Computed values

DFT-r2SCAN gives an O atom (neighbours Ga at 1.88 Å (which has 3 O), In at 2.20 Å (6 O), In at 2.20 Å (5 O), In at 2.26 Å (6 O); 3.41 Å from the defect) at an O vacancy holding one H (charge -1; as H on metal; the missing O was bonded to 3 In and 1 Ga; nearest metals Ga at 1.7 Å, In at 1.9 Å, In at 2.4 Å, In at 2.5 Å and In at 3.6 Å) in amorphous oxide of In and Ga in the atomic ratio 3:1 (remark: not checked against measurements; a learned potential made the glass; it may ionize in a larger cell; metals trap two of the electrons, and in HSE06 such forms are almost never as stable as charge +1; without the cell's charged background, about 0.2 eV higher per unit of positive charge; with the core hole its sign may differ) an initial-state O 1s binding energy relative to the average for oxygen in the defect-free film of 0.23 eV and a ΔEB(O 1s, initial state) with respect to the same site in the defect-free cell of -0.39 eV.

DFT-r2SCAN predicts that an O atom (bonded to 2 In and 1 Ga; 3.11 Å from the defect) at interstitial H (charge -1; as H on metal; nearest metals In at 1.9 Å, In at 1.9 Å, In at 2.8 Å, Ga at 3.0 Å and Ga at 3.1 Å) in amorphous phase of In-Ga-Zn-O with 2:3:1 cation stoichiometry (remark: not checked against measurements; a learned potential made the glass; usually not the lowest form at this charge; includes a lasting rearrangement of the glass; without the cell's charged background, about 0.2 eV higher per unit of positive charge; with the core hole its sign may differ) has an initial-state O 1s binding energy relative to the average for oxygen in the defect-free film of -0.13 eV and a ΔEB(O 1s, initial state) with respect to the same site in the defect-free cell of 0.04 eV.

DFT-r2SCAN gives an O atom (bonded to 2 In and 1 Zn; 3.30 Å from the defect) at interstitial H (charge -1; as H on metal; nearest metals In at 1.9 Å, In at 2.0 Å, In at 2.8 Å, Zn at 3.0 Å and In at 3.2 Å) in amorphous oxide of In and Zn in the atomic ratio 5:1 (remark: not checked against measurements; a learned potential made the glass; usually not the lowest form at this charge; includes a lasting rearrangement of the glass; without the cell's charged background, about 0.2 eV higher per unit of positive charge; with the core hole its sign may differ) an initial-state O 1s binding energy relative to the average for oxygen in the defect-free film of -0.04 eV and a ΔEB(O 1s, initial state) with respect to the same site in the defect-free cell of 0.05 eV.

DFT-r2SCAN predicts that an O atom (bonded to 1 Ga and 3 Zn; 3.12 Å from the defect) at an O vacancy (charge 0; the missing O was bonded to 3 Ga; nearest metals Ga at 1.4 Å, Ga at 1.7 Å, Ga at 2.4 Å, Zn at 3.4 Å and Zn at 3.7 Å) in amorphous Ga-Zn oxide (Ga:Zn = 1:2) (remark: not checked against measurements; a learned potential made the glass; includes a lasting rearrangement of the glass; with the core hole its sign may differ) has an initial-state O 1s binding energy relative to the average for oxygen in the defect-free film of 0.13 eV and a ΔEB(O 1s, initial state) with respect to the same site in the defect-free cell of 0.12 eV.

DFT-r2SCAN gives an O atom (neighbours Ga at 1.90 Å (which has 5 O), Ga at 2.01 Å (5 O), In at 2.10 Å (6 O), In at 2.33 Å (6 O)) in amorphous oxide of In and Ga in the atomic ratio 2:1 (pristine, quenched model 8) (remark: not checked against measurements; a learned potential made the glass) an initial-state O 1s binding energy relative to the average for oxygen in the defect-free film of 0.37 eV.

DFT-r2SCAN gives an O atom (bonded to 1 Ga and 3 Zn; 3.27 Å from the defect) at an O vacancy holding one H (charge -1; as H on metal; the missing O was bonded to 2 Ga and 1 Zn; nearest metals Zn at 1.7 Å, Ga at 1.7 Å, Ga at 2.1 Å, Zn at 3.4 Å and Ga at 3.5 Å) in amorphous oxide of Ga and Zn in the atomic ratio 1:1 (remark: not checked against measurements; a learned potential made the glass; metals trap two of the electrons; without the cell's charged background, about 0.2 eV higher per unit of positive charge; with the core hole its sign may differ) an initial-state O 1s binding energy relative to the average for oxygen in the defect-free film of 0.42 eV and a ΔEB(O 1s, initial state) with respect to the same site in the defect-free cell of -0.23 eV.

DFT-r2SCAN predicts that an O atom (bonded to 3 Ga; 2.91 Å from the defect) at an O vacancy holding two H (charge +2; as one H on metal and a hydroxyl; the missing O was bonded to 3 Ga; nearest metals Ga at 1.9 Å, Ga at 2.0 Å, Ga at 2.4 Å, In at 3.3 Å and Ga at 3.3 Å) in amorphous In-Ga oxide (In:Ga = 1:1) (remark: not checked against measurements; a learned potential made the glass; without the cell's charged background, about 0.2 eV higher per unit of positive charge; with the core hole its sign may differ) has an initial-state O 1s binding energy relative to the average for oxygen in the defect-free film of 0.48 eV and a ΔEB(O 1s, initial state) with respect to the same site in the defect-free cell of -0.01 eV.

DFT-r2SCAN predicts that an O atom (bonded to 2 In, 1 Ga and 1 Zn; 2.53 Å from the defect) at an O vacancy holding one H (charge -1; as H on metal; the missing O was bonded to 2 In and 2 Zn; nearest metals Zn at 1.7 Å, In at 1.9 Å, Zn at 2.2 Å, In at 2.4 Å and Zn at 3.3 Å) in amorphous phase of In-Ga-Zn-O with 3:1:1 cation stoichiometry (remark: not checked against measurements; a learned potential made the glass; it may ionize in a larger cell; metals trap two of the electrons, and in HSE06 such forms are almost never as stable as charge +1; without the cell's charged background, about 0.2 eV higher per unit of positive charge; with the core hole its sign may differ) has an initial-state O 1s binding energy relative to the average for oxygen in the defect-free film of 0.22 eV and a ΔEB(O 1s, initial state) with respect to the same site in the defect-free cell of -0.26 eV.